DFT results

r²SCAN predicts that the 14 Zn atoms in amorphous InGaZnO_x (In/Ga/Zn molar ratio 3/1/1) (defect-free, quenched sample 1) (remark: not checked against measurements; a learned potential made the glass) has an rms deviation of per-atom initial-state Zn 1s shifts from their mean of 0.24 eV, a most negative Zn 1s core-level binding-energy shift from the average (initial-state approximation) of -0.27 eV and a ΔBE_max(Zn 1s) (initial-state approximation, referenced to the site average) of 0.43 eV.
r²SCAN predicts that the 24 Zn atoms in InGaZnO4 in the amorphous state (defect-free, quenched sample 7) (remark: not checked against measurements; a learned potential made the glass) has an rms deviation of per-atom initial-state Zn 1s shifts from their mean of 0.31 eV, a most negative Zn 1s core-level binding-energy shift from the average (initial-state approximation) of -0.57 eV and a ΔBE_max(Zn 1s) (initial-state approximation, referenced to the site average) of 0.58 eV.
r²SCAN gives the 24 Zn atoms in amorphous InGaZnO_x (In/Ga/Zn molar ratio 3/1/2) (defect-free, quenched sample 6) (remark: not checked against measurements; a learned potential made the glass) an rms deviation of per-atom initial-state Zn 1s shifts from their mean of 0.26 eV, a most negative Zn 1s core-level binding-energy shift from the average (initial-state approximation) of -0.42 eV and a ΔBE_max(Zn 1s) (initial-state approximation, referenced to the site average) of 0.45 eV.
r²SCAN predicts that the 24 Zn atoms in amorphous In-Ga-Zn oxide (In:Ga:Zn = 4:2:3) (defect-free, quenched sample 4) (remark: not checked against measurements; a learned potential made the glass) has an rms deviation of per-atom initial-state Zn 1s shifts from their mean of 0.25 eV, a most negative Zn 1s core-level binding-energy shift from the average (initial-state approximation) of -0.62 eV and a ΔBE_max(Zn 1s) (initial-state approximation, referenced to the site average) of 0.38 eV.
r²SCAN predicts that the 48 Zn atoms in amorphous gallium-zinc oxide (1:2 Ga:Zn) (defect-free, quenched sample 1) (remark: not checked against measurements; a learned potential made the glass) has an rms deviation of per-atom initial-state Zn 1s shifts from their mean of 0.29 eV, a most negative Zn 1s core-level binding-energy shift from the average (initial-state approximation) of -0.78 eV and a ΔBE_max(Zn 1s) (initial-state approximation, referenced to the site average) of 0.70 eV.
r²SCAN gives the 48 Zn atoms in amorphous InGaZnO_x (In/Ga/Zn molar ratio 1/1/4) (defect-free, quenched sample 3) (remark: not checked against measurements; a learned potential made the glass) an rms deviation of per-atom initial-state Zn 1s shifts from their mean of 0.26 eV, a most negative Zn 1s core-level binding-energy shift from the average (initial-state approximation) of -0.53 eV and a ΔBE_max(Zn 1s) (initial-state approximation, referenced to the site average) of 0.52 eV.
r²SCAN gives the 18 Zn atoms in amorphous InGaZnO_x (In/Ga/Zn molar ratio 2/1/1) (defect-free, quenched sample 3) (remark: not checked against measurements; a learned potential made the glass) an rms deviation of per-atom initial-state Zn 1s shifts from their mean of 0.24 eV, a most negative Zn 1s core-level binding-energy shift from the average (initial-state approximation) of -0.46 eV and a ΔBE_max(Zn 1s) (initial-state approximation, referenced to the site average) of 0.51 eV.